DFT results

With r2SCAN+rVV10, we obtain for Au2 Pd1 Sn4 in #166 an E_f of -0.20 eV/atom.

With r2SCAN+D3(BJ), we obtain for TaMo3S4Se4 in P3m1 an E_f of -0.91 eV/atom.

With DFT-r2SCAN, we obtain for Ba2 Bi1 in #139 an E_f of -0.99 eV/atom.

With DFT (LDA), we obtain for Ga1 O3 Pb1 in #162 an E_f of -1.51 eV/atom.

Calculations on Rh5 Sb3 in #65 with PET-OMat-S (machine-learned potential) yield an E_f of -0.24 eV/atom.

With DFT-PBEsol, we obtain for Mg4SnSiO8 in F-43m an E_f of -2.54 eV/atom.

Calculations on Sr2ZnGa3Al4 in P-4m2 with r2SCAN+SOC yield an E_f of -0.40 eV/atom.

With DFT-PBEsol, we obtain for C4 Mo1 Ta2 V1 in #25 an E_f of -0.19 eV/atom.

With DFT-r2SCAN, we obtain for B5PAs2Sb2 in Imm2 an E_f of 0.08 eV/atom.

With r2SCAN+D4, we obtain for Ba4 Se3 Te1 in #166 an E_f of -2.31 eV/atom.

With PET-OMat-S+D3(BJ) (machine-learned potential), we obtain for Cd4 Se5 Zn1 in #119 an E_f of -0.56 eV/atom.

Calculations on Mo1 Nb3 Ru2 in #65 with DFT-PBEsol yield an E_f of -0.22 eV/atom.

With DFT-PBEsol, we obtain for Nb1 Pd2 in #139 an E_f of -0.40 eV/atom.

Calculations on Ba1 Bi2 Ca2 in #164 with PBEsol+D3(BJ) yield an E_f of -0.94 eV/atom.

With DFT-HSE06, we obtain for Lu4 S4 Se1 Te1 in #12 an E_f of -2.11 eV/atom.

With PET-OMat-S (machine-learned potential), we obtain for Ag2HgPbTe4 in I-42m an E_f of -0.11 eV/atom.

With DFT-r2SCAN, we obtain for As2 Ga2 In1 N1 in #44 an E_f of -0.20 eV/atom.

With revTPSS, we obtain for Ge1 Si2 Sn1 in #8 (remark: doubtful: it includes the strain energy of another functional's geometry) an E_f of 0.19 eV/atom.

Calculations on S2 Se4 Zr3 in #156 with DFT (LDA) (remark: doubtful: it includes the strain energy of another functional's geometry) yield an E_f of -1.46 eV/atom.

Calculations on S3 Se3 Si1 Sn2 in #156 with r2SCAN+D3(BJ) yield an E_f of -0.46 eV/atom.

Calculations on WNi2Au in P4/mmm with MACE-MPA-0 (machine-learned potential) yield an E_f of 0.03 eV/atom.

With DFT-HSE06, we obtain for HgSb2S4 in C2/m an E_f of -0.26 eV/atom.

With PBEsol+D3(BJ), we obtain for Br1 Cd2 Cl1 F4 Rb2 in #107 (remark: doubtful: it includes the strain energy of another functional's geometry) an E_f of -2.10 eV/atom.

Calculations on Mg7 O8 Sr1 in #156 with DFT-PBEsol yield an E_f of -2.60 eV/atom.